DFT results

We ran GGA-PBEsol on a (100) slab of CoPd2 in C2/m, monoclinic (slab thickness = 4.8 Å) and found that its workfunction is 4.9 eV.

When V2CS2 in P-3m1, trigonal is calculated with r²SCAN (remark: doubtful: it includes the strain energy of another functional's geometry), the enthalpy of formation is -0.9 eV atom⁻¹.

When Ta2VO6 in P42/mnm, tetragonal is calculated with r2SCAN+rVV10 (remark: not the ground state), the maximum site-projected spin moment is 2.208 μB.

When the In(Ca) defect (site 1 of 3) in Ca5MgS6 in C2/m, monoclinic (5% In-doped) is calculated with HSE, the calculated widest gap in the density of states around EF is 1.895 eV, the calculated HOMO-LUMO gap is 0.858 eV, the net magnetic moment of the simulation cell (spin only) is 1 μB and the maximum site-projected spin moment is 0.376 μB.

We ran SCAN+rVV10 on TiCoSi4 in R-3m, rhombohedral and found that its calculated band gap Eg is 0.0 eV.

We ran HSE06+D3(BJ) on the S(Ti)[0] defect (site 2 of 2) in ZrTi4S10 in P-3m1, trigonal (45-atom host supercell) and found that its calculated widest gap in the density of states around EF is 0.751 eV and its calculated HOMO-LUMO gap is 0.751 eV.

We ran r²SCAN on a film, in (10-11) orientation, of Y2C (diyttrium carbide) (around 9 angstroms thick, outermost yttrium swapped out for scandium) and found that its workfunction is 2.9 eV.

We ran r²SCAN on the Sc(Y) defect in YAgCu in I4mm, tetragonal (1 out of 9) and found that its lattice parameter a is 3.569 Å, its lattice parameter c is 9.016 Å, its doped-site bond distance d_avg, averaged over the 10 nearest neighbours is 2.895 Å and its relative change in mean atomic volume is -1.335 %.

We ran optPBE-vdW on a (110) slab of Rb2KOCl in Cmcm, orthorhombic (slab thickness = 7.9 Å) and found that its E_vac − E_CBM is 1.7 eV.

When a (100) slab of YNi2Al2 in I4/mmm, tetragonal (slab thickness = 8.1 Å) is calculated with DFT-LDA, the mean density of states in a window of roughly ±0.2 eV centred on EF is 0.723 states/eV per atom.

We ran r²SCAN on VWC2 in Imm2, orthorhombic and found that its mean density of states in a window of roughly ±0.4 eV centred on EF is 0.644 states/eV per atom.

When Cd substituting for Mn in Mn3Fe2Si3 in P63/mcm (1 in 12) is calculated with HSE, the mean density of states in a window of roughly ±0.4 eV centred on EF is 0.271 states/eV per atom, the spin polarization around the Fermi energy is -32.70 %, the net magnetic moment of the simulation cell (spin only) is 50.65 μB and the maximum site-projected spin moment is 3.627 μB.

We ran r2SCAN+SOC on the Ga(Ge)[0] defect in LaIr2GaGe in P4/nmm, tetragonal (supercell size: 30 atoms, reference: pure elements) (remark: doubtful: it includes the strain energy of another functional's geometry) and found that its formation energy is 0.2 eV.

We ran HSE on a (0001) slab of Ru2Rh in P-3m1, trigonal (slab thickness = 12.8 Å) (remark: doubtful: it includes the strain energy of another functional's geometry) and found that its surface energy per unit area is 2.1 J/m2.

We ran GGA-PBEsol on a neutral Zr-on-Pt antisite in ZrPtGa in P63/mmc (36-atom cell, from the pure elements) (remark: doubtful) and found that its formation energy is 2.2 eV.

We ran r2SCAN-L on the (001) surface of MgRhZn in I4/mmm (6.8 Å film) and found that its workfunction is 3.9 eV.

We ran GGA-PBEsol on IrNi4Zn5 in P4/mmm and found that its bulk elastic modulus is 183 GPa.

We ran vdW-DF-cx on the Si(Al) defect (site 3 of 3) in Au8Al3 in R-3c, rhombohedral (1 out of 12) (remark: doubtful: it includes the strain energy of another functional's geometry) and found that its substitution energy E_sub is 1.6 eV.

We ran GGA-PBEsol on the V(Li)[0] defect in LiMnAsO5 in P-1, triclinic (32-atom host supercell) and found that its calculated widest gap in the density of states around EF is 0.566 eV and its calculated HOMO-LUMO gap is 0.077 eV.

When TiNb3C3 in R3m, rhombohedral is calculated with GGA-PBEsol, the lowest q = 0 optical phonon frequency ν_opt (minus sign if imaginary) is 76.21 cm^-1.

When the (10-10) surface of NbMoCo4 in P-3m1 (8.1 Å film) is calculated with r²SCAN (remark: doubtful), the magnetization M is 1.0 μB per atom.

When Au substituting for Ni in Rh3NiZn4 in P4/mmm (1 in 4) is calculated with WC (remark: doubtful: it includes the strain energy of another functional's geometry), the substitution energy E_sub is 0.1 eV.

When vanadium on the Zn site in spinel zinc gallate (1 out of 4) is calculated with N12 (remark: doubtful: the moment doesn't fit the electron count, so bands are partly filled on this k-mesh), the net magnetic moment of the simulation cell (spin only) is 2.706 μB and the maximum site-projected spin moment is 2.265 μB.

When the (001) surface of TiPd4 in I4/m (5.8 Å film) is calculated with r²SCAN, the surface energy per unit area is 1.8 J/m2.

When the Co(Pt) defect in PtNi3GeSi3 in R3, rhombohedral (1 out of 4) is calculated with r²SCAN, the lattice parameter a is 6.461 Å, the lattice parameter c is 8.048 Å, the doped-site bond distance d_avg, averaged over the 13 nearest neighbours is 2.581 Å and the relative change in mean atomic volume is -2.377 %.

We ran GGA-PBEsol on a film, in (100) orientation, of Sr2Pd2Bi3 (film thickness ~11 Å, plane indexed on the ordered lattice, Sb replacing the outermost Bi atoms) and found that its mean density of states in a window of roughly ±0.2 eV centred on EF is 0.310 states/eV per atom.

When the Sb(Sn) defect in Sn2Ge5Si5 in P-4m2, tetragonal (1 out of 4) is calculated with r²SCAN, the lattice parameter a is 4.049 Å, the lattice parameter c is 17.20 Å, the doped-site bond distance d_avg, averaged over the 4 nearest neighbours is 2.598 Å and the relative change in mean atomic volume is 0.109 %.

When the V(Na)[0] defect in KNaAl2Si2 in P4mm, tetragonal (48-atom host supercell) is calculated with r²SCAN (remark: doubtful: the result may have an error that comes from the set-up or the analysis), the mean radial shift ⟨Δr⟩ of the defect's first neighbours (negative if inward) is -0.012 Å.

When the Ga(Zn) defect in Mg3Sc2Au2Zn in P-4m2, tetragonal (1 out of 4) is calculated with rVV10, the substitution energy E_sub is -0.3 eV.

We ran MACE-MPA-0 (machine-learned potential) on Ca2Mg3La in P4/mmm, tetragonal (remark: without LO-TO splitting) and found that its top zone-centre optical mode is 198 cm^-1.

When Ti4C2O in C2/m, monoclinic is calculated with GGA-PBEsol, the enthalpy of formation is -1.4 eV atom⁻¹.

We ran HSE on the Rb(Ba) defect in monoclinic Ba2BiTaO6 (1 out of 8) (remark: doubtful: it includes the strain energy of another functional's geometry) and found that its substitution energy E_sub is 3.9 eV.